r2SCAN on HSE06 geometries run on corundum (Al2O3), C-on-O substitution, charge 0, spin 1, about C2 symmetry, nucleus: Al with 5 O at 1.83 to 2.06 Å and 1 C at 2.09 Å, 2.09 Å from the atom with the most spin, mean of 2 alike (remark: the sign means little, as η is near 1) finished: quadrupole coupling eQVzz/h of ²⁷Al = -3.92 MHz